Computed values

Formula; Symmetry; Method; Remark; Computed bandgap energy [eV]
CuP4S3I; Cmce; hybrid DFT (HSE06); -; 2.5
Cs2U2O5F2; C2/m; r2SCAN+U; -; 1.9
KMgInCl6; P-31c; hybrid DFT (HSE06); -; 5.4
monoclinic Li₂Mg₅H₁₂; #12; hybrid DFT (HSE06); -; 2.9
K3PuZr2Te6; C2/m; hybrid DFT (HSE06); -; 0.0
Er4Si2O7S3; I41/amd; hybrid DFT (HSE06); 4f levels left out; 3.6
orthorhombic CsK₂InP₂; #72; hybrid DFT (HSE06); -; 1.4
orthorhombic Zr₃NiIr₂Ga₂Al; #38; DFT (r2SCAN); -; 0.0